Computed values

formula  system  theory  remark  log10 of the desorption rate constant in s⁻¹ at 200 °C  log10 of the desorption rate constant in s⁻¹ at 300 °C  log10 of the desorption rate constant in s⁻¹ at 400 °C
SiF3CH3 on Si-terminated tetragonal WSi2(112)  -  detailed balance with unit sticking on optB88-vdW//rev-vdW-DF2  the same calculation in rev-vdW-DF2 missed its lab check on binding energies  12.0  12.5  12.8
HCHO adsorbed on Ru(10-11)  -  detailed balance with unit sticking on optB88-vdW//rev-vdW-DF2  the same calculation in rev-vdW-DF2 missed its lab check on binding energies  -1.9  1.4  3.8
MoO2Br/Mo(321) adsorption system  -  detailed balance with unit sticking on RPBE//rev-vdW-DF2  the same calculation in rev-vdW-DF2 missed its lab check on binding energies; some starts fell apart, so it may be short-lived  -33.6  -24.4  -18.0
SiH2Cl2(ads) on PtSi(011) (b < a < c setting) with outermost Si layer  -  detailed balance with unit sticking on optB88-vdW//rev-vdW-DF2  the same calculation in rev-vdW-DF2 missed its lab check on binding energies  11.3  12.0  12.4
SiHI3 on Ni/Si-terminated NiSi(111)  -  detailed balance with unit sticking on optB88-vdW//rev-vdW-DF2  the same calculation in rev-vdW-DF2 missed its lab check on binding energies  8.3  9.7  10.7
CH3NCH2 adsorbed on Ir(111)  -  detailed balance with unit sticking on rev-vdW-DF2  this method missed its lab check on binding energies  -1.9  1.6  4.1
Co(acac)2 adsorbed on Si-terminated CoSi2(111)  acac: acetylacetonate  detailed balance with unit sticking on rev-vdW-DF2  this method missed its lab check on binding energies  0.2  3.8  6.3
AlH2I on Al/Co-terminated CoAl(110)  -  detailed balance with unit sticking on optB88-vdW//rev-vdW-DF2  the same calculation in rev-vdW-DF2 missed its lab check on binding energies; some starts fell apart, so it may be short-lived  -19.6  -13.4  -9.1
CH2CH2CH2CH2CH2CH2CHCH ring adsorbed on Rh(111)  -  detailed balance with unit sticking on rev-vdW-DF2  this method missed its lab check on binding energies  0.2  3.3  5.4
AlCp adsorbed on Al-terminated γ-TiAl(110)  -  detailed balance with unit sticking on r2SCAN+rVV10//rev-vdW-DF2  the same calculation in rev-vdW-DF2 missed its lab check on binding energies; the slab's lower magnetic state isn't used  -9.1  -4.8  -1.8
H2O(ads) on the mixed Mo–Si termination of tetragonal MoSi2(110)  -  detailed balance with unit sticking on rev-vdW-DF2  this method missed its lab check on binding energies  8.1  9.3  10.0
SiH2Cl2 adsorbed on Si-terminated ZrSi2(021) (axes c < a < b)  -  detailed balance with unit sticking on optB88-vdW//rev-vdW-DF2  the same calculation in rev-vdW-DF2 missed its lab check on binding energies  11.4  12.1  12.6
SiH2I2 adsorption on Ni-terminated δ-Ni2Si(100), axes ordered b < a < c  -  detailed balance with unit sticking on optB88-vdW//rev-vdW-DF2  the same calculation in rev-vdW-DF2 missed its lab check on binding energies; an adsorbate has partly split; some starts fell apart, so it may be short-lived  -8.8  -4.3  -1.1
HiPr-amd adsorbed on Cu(111)  HiPr-amd: N,N'-diisopropylacetamidine  detailed balance with unit sticking on r2SCAN+rVV10//rev-vdW-DF2  the same calculation in rev-vdW-DF2 missed its lab check on binding energies  4.6  6.9  8.6
CH3C(CH2)CH3 adspecies on the Al termination of RuAl(100)  -  detailed balance with unit sticking on r2SCAN+rVV10//rev-vdW-DF2  the same calculation in rev-vdW-DF2 missed its lab check on binding energies  10.5  11.6  12.4
Si2H6 adspecies on the Si termination of TaSi2(10-12)  -  detailed balance with unit sticking on rev-vdW-DF2  this method missed its lab check on binding energies; an adsorbate has partly split  2.9  5.4  7.2
SiF2 adspecies on the Si termination of Mo3Si(110)  -  detailed balance with unit sticking on optB88-vdW//rev-vdW-DF2  the same calculation in rev-vdW-DF2 missed its lab check on binding energies  -2.9  0.5  2.8
CH3CHCHC(CH3)O adsorbed on Al/Ni-terminated NiAl(110)  -  detailed balance with unit sticking on r2SCAN+rVV10//rev-vdW-DF2  the same calculation in rev-vdW-DF2 missed its lab check on binding energies  2.9  5.8  7.8
SiH(CH3)3/Ni(111) adsorption system  -  detailed balance with unit sticking on r2SCAN+rVV10//rev-vdW-DF2  the same calculation in rev-vdW-DF2 missed its lab check on binding energies  10.3  11.0  11.6
SiCl3N(C(CH3)(NCH3))(CH3) adsorbed on Co/Si-terminated CoSi(100)  -  detailed balance with unit sticking on optB88-vdW//rev-vdW-DF2  the same calculation in rev-vdW-DF2 missed its lab check on binding energies; a lower, chelated state may have been missed  5.4  7.8  9.5
Mo/N-terminated β-Mo2N(001) with adsorbed H2  -  detailed balance with unit sticking on RPBE//rev-vdW-DF2  the same calculation in rev-vdW-DF2 missed its lab check on binding energies  12.3  12.7  13.0
AlH2(dmap) adsorbed on Al-terminated θ-CuAl2(001)  dmap: 1-dimethylamino-2-propoxide  detailed balance with unit sticking on r2SCAN+rVV10//rev-vdW-DF2  the same calculation in rev-vdW-DF2 missed its lab check on binding energies  -7.2  -2.6  0.5
AlI adspecies on the Al termination of Al3Ti(110)  -  detailed balance with unit sticking on RPBE//rev-vdW-DF2  the same calculation in rev-vdW-DF2 missed its lab check on binding energies  -2.9  0.4  2.7
SiH3Br adsorbed on the Si-terminated C54 TiSi2(111) surface  -  detailed balance with unit sticking on rev-vdW-DF2  this method missed its lab check on binding energies; a pose with a barely broken bond is lower; some starts fell apart, so it may be short-lived  12.3  12.7  13.0
CH3CCH adsorbed on Al/Sc-terminated Al3Sc(111)  -  detailed balance with unit sticking on RPBE//rev-vdW-DF2  the same calculation in rev-vdW-DF2 missed its lab check on binding energies  2.5  5.1  6.8